Computed values

r²SCAN+rVV10 run on adsorbed PCl3 on clean TiN(100), coverage 0.86 per nm², reacted: split into PCl2 (on Ti) and Cl (on Ti), 1 P-Cl bond opened finished: shortest bond from adsorbate Cl to surface Ti = 2.35 Å, shortest bond from adsorbate P to surface Ti = 2.63 Å
r²SCAN+rVV10 run on TiCl4 adsorbed on hydroxylated anatase TiO2(001), with 4.7 terminal OH per nm², coverage 0.78 per nm², intact (remark: the real surface's reconstruction is left out; a bond of the surface opens) finished: shortest bond from adsorbate Cl to surface Ti = 2.56 Å, shortest bond from adsorbate Ti to surface O = 1.75 Å, shortest hydrogen bond (O-H···Cl, from the surface's H to the acceptor) = 2.51 Å, largest change in Ti-Cl bond length on adsorption = 0.203 Å